DFT results

Compound  System  Method  Remark  Shortest ruthenium-aluminum distance [Å]  Shortest ruthenium-copper distance [Å]  Expansion normal to the boundary relative to the clean boundary [Å]
Ru_Cu substitution at the (112)[1-10] STGB in θ-CuAl<sub>2</sub>  1.21 solute atoms per nm²  r2SCAN  may include another fault beside the boundary; a lower structure may exist  2.47  2.61  0.02